Computed values

Crystal; Case; Functional; Remark; E_act [eV]; Barrier for the back reaction of the adsorbed products [eV]
amorphous SiO2 with 4.1 OH per nm²; "reaction O-H* + O-SiF3* → (O)2SiF2* + HF (later ligand exchange; following O-H* + SiF4 → O-SiF3* + HF; the grafted Si is bonded to one O of the surface), 1.45 nm² cell"; ωB97M-V//r2SCAN+rVV10; "r2SCAN+rVV10 missed its lab check on barriers; a higher saddle may lie on the way; one patch of a glass that a learned potential made"; 1.02; 0.64